When GaBNAs in Amm2, #38 is calculated with sX-LDA, the theoretical min. direct gap is 2.245 eV.

We ran DFT-LDA on BaAuZn₂Ga in I4mm, #107 and found that its DOS within ~0.2 eV of EF is 0.556 states/eV per atom.

When Ba₃NiO₄ in R-3c, #167 is calculated with rigid-ion Morse (force field), the min. optical phonon freq. at Γ (imag. as negative) is 38.61 cm⁻¹.

When Ti₄GaSn in P-6m2, #187 is calculated with optB86b-vdW, the DOS within ~0.2 eV of EF is 1.039 states/eV per atom.

When AgCu2 in Immm is calculated with DFT-LDA, the DOS within ~0.2 eV of EF is 0.273 states/eV per atom, the mean magnitude of the group velocity on the Fermi surface is 10.75 10⁵ m/s, the Drude ħω_p (rms average over x, y and z) is 8.647 eV and the directionally averaged resistivity–mean free path product is 7.578 10⁻¹⁶ Ω m².

When TiNiCu₂ in P4/nmm, #129 is calculated with GGA-PBEsol (remark: without LO-TO splitting), the highest-frequency Γ mode without LO–TO splitting is 291 cm⁻¹.

We ran r²SCAN on Li2LaAlO4 in I-42m (+0.8% biaxial strain in the (110) plane) and found that its lattice constant a is 5.198 Å, its c-axis lattice parameter is 6.713 Å, its mass per unit volume is 4.464 g cm⁻³, its mean distance to the closest neighbouring atom is 1.909 Å, its distance from lanthanum to the closest atom in its first coordination shell is 2.421 Å and its distance from lanthanum to the furthest atom in its first coordination sphere is 2.792 Å.

When TiSi₃C₄ in P-4m2, #115 is calculated with GGA-PBEsol, the theoretical min. direct gap is 1.273 eV.

We ran MS-B86bl on SrTaIr in P4/nmm, #129 and found that its ΔEf is -0.30 eV per atom.

When Bi₃O₄I in P4/mmm, #123 is calculated with BEEF-vdW, the hole conductivity effective mass (directional harmonic mean) is 1.272 m0, the shear modulus (VRH average) is 29.73 GPa, the Hill Young's modulus EH is 76.24 GPa, the C11 is 127.1 GPa and the C12 is 65.78 GPa.

When AgSc₂BiSe₂ in I-4m2, #119 is calculated with GGA-PBEsol (remark: doubtful), the direction-averaged optical dielectric constant is 8.823 and the long-wavelength refractive index n∞ averaged over polarisation directions is 2.970.

When Ga₄Al₂N₃As₃ in P-4m2, #115 is calculated with TASK, the DOS within ~0.4 eV of EF is 0.091 states/eV per atom.